DFT results

Calculations on the La_Zr-N_O associate in monoclinic ZrO2 (space group No. 14) (charge +1, spin 1/2, on the O site with 3 Zr at a mean 2.09 Å, about C1 symmetry, nucleus: Zr with 7 O at 2.04 to 2.31 Å, 3.15 Å from the atom with the most spin) with DD-PBE0 on HSE06 geometries (remark: the isotropic part lacks core polarization) yield a ⁹¹Zr dipolar hyperfine term T (A∥ = a_iso + 2T) of -2.84 MHz.